{"formula": "Li2AuAlAs2", "sg": "Ibam, no. 72", "case": "gap: HSE06, wavelength: 589, thickness: 500", "xc": "r²SCAN+rVV10 with independent particles and HSE06's gap, where absorption reaches 1 per μm", "photon energy at which absorption reaches 1 per μm [eV]": 0.92}
{"formula": "SrPt2Al2", "sg": "I4/mmm, no. 139", "case": "wavelength: 633, thickness: 10", "xc": "PBEsol, from the optical spectrum", "plasma energy of the free electrons [eV]": 5.90}